First-principles data

InNbO4 (P2/c), +1% uniaxial strain along [010]; G0W0+BSE; EB of the lowest-lying direct exciton: 0.530 eV; lowest dipole-allowed exciton energy: 4.855 eV; power reflection coefficient at 589 nm: 15.14 %; real refractive index (589 nm): 2.274
Fr2Ni2Br3Cl3 (R-3m, No. 166), keeping the Fr2Pd2Br3Cl3 lattice; PBEsol; D(E) averaged from about 0.2 eV below to about 0.2 eV above EF: 0.546 states/eV per atom; spin polarisation near the Fermi level: -33.73 %; largest atomic spin magnetic moment: 0.356 μB
MgHfO3 (P4mm); LDA (remark: doubtful: it includes the strain energy of another functional's geometry); heat of formation: -3.14 eV atom⁻¹
RuFeP2 (P21/m); r²SCAN; net magnetization: 0.11 μ_B/atom
coesite (SiO2), +1% biaxial strain parallel to (100); Vashishta (force field); energy difference ΔE with respect to the unstrained lattice: 0.631 meV/atom; mean biaxial stress (tension positive): 0.834 GPa
Co3Ni (P-6m2, No. 187), ε_biax = +1% in the (0001) plane, all other strains zero; PET-OMat-S (machine-learned potential); energy difference ΔE with respect to the unstrained lattice: 2.806 meV/atom; mean biaxial stress (tension positive): 4.079 GPa
Zr3Co2Cu (Cmmm, No. 65); r²SCAN; length of lattice vector a: 4.525 Å; lattice parameter b: 13.51 Å; c: 3.195 Å; volumetric mass density: 7.737 g/cm^3; mean distance to the closest neighbouring atom: 2.731 Å
TaNb2MoS8 (P-6m2, No. 187); r2SCAN+D3(BJ); cell volume per atom: 19.1 Å^3/atom
FePd8 (I4/mmm, No. 139); r²SCAN; net magnetization: 0.70 μ_B/atom
ZnAl4As4S (R3m), -3.6% biaxial strain in the (0001) plane, other dimensions held; HSE06; mean distance to the closest neighbouring atom: 2.357 Å; minimum first-shell distance around Zn: 2.379 Å; maximum distance from Zn to its first-shell neighbors: 2.383 Å
Re3Ru (Imm2); PBEsol; D(E) averaged from about 0.2 eV below to about 0.2 eV above EF: 0.707 states/eV per atom; ⟨vF⟩: 5.029 10⁵ m/s
SrMoPO2 (P4/mmm), at 4 GPa; vdW-DF-cx; cell volume per atom: 15.1 Å^3/atom
MnRh2In (P4/mmm), +2% biaxial strain in the (001) plane; optB86b-vdW; D(E) averaged from about 0.2 eV below to about 0.2 eV above EF: 0.739 states/eV per atom; ⟨vF⟩: 2.273 10⁵ m/s; spin polarisation near the Fermi level: 66.71 %; largest atomic spin magnetic moment: 3.578 μB; energy difference ΔE with respect to the unstrained lattice: 7.838 meV/atom; mean biaxial stress (tension positive): 3.957 GPa
Na2YSbTe4 (P2/m); r2SCAN-L; cell volume per atom: 31.7 Å^3/atom
MgCs2SiTeSe3 (Cm, No. 8); PET-OMat-S (machine-learned potential); heat of formation: -0.94 eV atom⁻¹
GeC (R3m), on the lattice of SiC; r²SCAN; theoretical minimum direct energy gap: 4.182 eV
Cs2LiIrO6 (Fm-3m, No. 225); TASK (remark: doubtful); harmonic average of the effective mass of holes over crystal directions: 7.455 m0
AgBiTe2 (R-3m), started as R-3m; r2SCAN+rVV10; heat of formation: -0.19 eV atom⁻¹
PdSe (Fm-3m, No. 225); LDA (VWN); D(E) averaged from about 0.2 eV below to about 0.2 eV above EF: 0.574 states/eV per atom; ⟨vF⟩: 9.449 10⁵ m/s
Zr2FeIn (P4/mmm); r²SCAN (remark: doubtful: it relaxed to a cell whose proportions differ from the given one's by over 8%); D(E) averaged from about 0.2 eV below to about 0.2 eV above EF: 0.496 states/eV per atom; ⟨vF⟩: 3.385 10⁵ m/s; spin polarisation near the Fermi level: 29.01 %; largest atomic spin magnetic moment: 2.047 μB
Ba8Sn3GeP8 (P1, No. 1), -0.8% biaxial strain parallel to (001); PBEsol; CBM effective mass: 0.46 m0
ordered Ga0.125Sc0.875N (R-3m, No. 166); r²SCAN; cell volume per atom: 11.2 Å^3/atom
CaSnC2O6 (R-3), +3% biaxial strain in the (0001) plane, other dimensions held; LDA; harmonic average of the effective mass of holes over crystal directions: 2.401 m0; energy difference ΔE with respect to the unstrained lattice: 15.65 meV/atom; mean biaxial stress (tension positive): 6.244 GPa
MoRu6Co (Cmm2, No. 35), uniaxial strain ∥ [010]: +0.8%; PBEsol; D(E) averaged from about 0.2 eV below to about 0.2 eV above EF: 0.968 states/eV per atom; energy difference ΔE with respect to the unstrained lattice: 1.348 meV/atom; uniaxial stress σ (positive in tension): 4.195 GPa